DFT results

[GFN1-xTB (tight binding)] Sn5Ge3 in P-43m: G_VRH = 20.99 GPa, Hill-averaged Young's modulus = 56.70 GPa, single-crystal elastic constant C11 = 82.91 GPa, single-crystal elastic constant C12 = 53.48 GPa, single-crystal elastic constant C44 = 26.63 GPa, Poisson's ratio ν_H in the Hill approximation = 0.351